DFT results

Compound; Symmetry; Theory; Frohlich constant for electrons; Electron polaron stabilization energy [meV]; Conduction-band polaron mass [m_0]; Fröhlich α (holes); h⁺ polaron binding energy [meV]; Hole-polaron mass m_pol [m_0]
BaSrMgSb2; Cmc21; r2SCAN+rVV10 and r2SCAN; 0.843; 16; 0.36; 0.948; 18; 0.48
InPS4; #82; r²SCAN; 1.16; 34; 0.53; 1.70; 50; 1.3